First-principles data

compound; system; theory; remark; result
α-quartz SiO₂(0001) with a geminal silanol density of 9.7 nm⁻²; "etch step (*O)SiF3 + MeOH(g) → *OH + SiF3(OCH3)(g) (MeOH breaking the last Si-O back bond; once the site has reacted with 1 HF), A_cell = 1.44 nm²"; rev-vdW-DF2//r²SCAN+rVV10; "not checked against measurements; a better way to the gas may need less"; desorption energy of the gaseous product 0.30 eV
Si(111), with one H on each top Si atom; "etch step (*Si)SiF3 + HCl(g) → *SiH + SiClF3(g) (HCl breaking the last Si-Si back bond; once the site has reacted with 2 HF), 1.15 nm² cell"; ωB97M-V//r²SCAN+rVV10 with a CCSD(T) cluster correction; "not checked against measurements; a better way to the gas may need less; other bonds change too; the product probably lies well above its usual form"; desorption energy of the gaseous product 0.27 eV
otherwise clean Si(001) 2×1 surface with one P atom in the nearest equivalent outermost-layer site not bonded to the site; reaction H* + H* → H2(g) (recombinative desorption) at neighbouring atoms of two dimers in one row (Si-H and Si-H), in-plane supercell area 2.36 nm²; HSE06-D3(BJ)//r²SCAN+rVV10; "not checked against measurements; a bare dimer is flat rather than buckled in some state; includes a rearrangement after desorption"; desorption energy of the gaseous product -0.15 eV
β-Si3N4(0001) with 6.0 NH2 and 6.0 NH per nm²; reaction N-H* + Zr(NEtMe)4 → N-Zr(NEtMe)3* + HNEtMe (first ligand exchange), 1.50 nm² cell; RPBE//r²SCAN+rVV10; "not checked against measurements; includes a rearrangement after desorption"; desorption energy of the gaseous product -1.52 eV
fluorinated (010)-oriented beta-phase Ga₂O₃, fluorine areal density 11.6×10¹⁴ cm⁻²; ligand transfer F* + SiHCl(CH3)2 → Cl* + SiHF(CH3)2, which hands Cl to a top Ga atom (originally bonded to 3 F and 2 O), 1.37 nm² slab cell; HSE06-D3(BJ)//r²SCAN+rVV10; "not checked against measurements; includes a rearrangement after desorption; the ligand ends on another atom; the surface is metastable, as it has a lower form"; desorption energy of the gaseous product -0.23 eV
Ta(110) with 0.8 Cl per nm² on its terrace; etch step *TaCl4 + *Cl → TaCl5(g) (the Ta is an adatom, and takes Cl from the terrace), 1.23 nm² cell; r²SCAN+rVV10; "not checked against measurements; its electronic state is in doubt"; desorption energy of the gaseous product (from its lowest adsorbed form found) 5.72 eV
Ir(111) + 1.0 Cl nm⁻² (terrace); etch step *IrCl2 + *Cl → IrCl3(g) (the Ir is an adatom, and takes Cl from the terrace), 1.02 nm² slab cell; rev-vdW-DF2//r²SCAN+rVV10; "not checked against measurements; other bonds change too; the open-shell product is less sure"; "desorption energy of the gaseous product 4.10 eV; desorption energy of the gaseous product (from its lowest adsorbed form found) 4.40 eV"
hydroxylated monoclinic HfO₂(1̄11) with 2.3×10¹⁴ cm⁻² terminal and 2.3×10¹⁴ cm⁻² bridging OH groups; reaction O-H* + Ti(OiPr)4 → O-Ti(OiPr)3* + iPrOH (first ligand exchange), in-plane supercell area 1.31 nm²; rev-vdW-DF2//r²SCAN+rVV10; "not checked against measurements; includes a rearrangement after desorption"; desorption energy of the gaseous product -0.41 eV